Computed values

r²SCAN+rVV10 run on Cs₂PdCl₄ in P4/mmm (remark: without LO-TO splitting) finished: highest phonon wavenumber at q = 0 (without LO–TO splitting) = 315 cm-1
phonons alone in r²SCAN, at 300 K run on Pt₄Cd₂Si in P4/mmm finished: electron MFP at 300 K from r²SCAN = 23.1 nm
DFT (r2SCAN) run on LiSrAlSb₂ in I4̄m2 finished: ε∞ = 11.73
Boltzmann equation in PET-OMat, on a structure that the potential relaxed and DFT didn't run on Rb2CuP in Cmcm, temperature: 300 finished: direction-averaged lattice thermal conductivity at 300 K from the phonon BTE with a machine-learning interatomic potential = 0.86 W/m-K, lattice thermal conductivity (LTC) along the highest-LTC direction, MLFF-based BTE, 300 K = 0.91 W/m-K, MLIP-BTE phonon thermal conductivity at 300 K, minimised over all directions = 0.76 W/m-K, MLIP-based Boltzmann-transport lattice thermal conductivity anisotropy (highest/lowest direction) at 300 K = 1.20, MLIP-BTE average κ_lat at 300 K with no isotope scattering = 0.86 W/m-K, mode-averaged relative phonon linewidth ⟨Γ/ω⟩ (MLFF + BTE, 300 K) = 4.5 %